{"compound": "InP", "system": "oxygen–silicon complex (O_P–Si_In), charge +2, atom: P with 1 Si at 2.30 Å and 3 In at 2.60 to 2.61 Å, 2.3 Å from the defect", "method": "r2SCAN meta-GGA", "QTAIM atomic charge of P in the ground state [e]": -1.04, "defect-induced change in the Bader charge on phosphorus [e]": -0.22}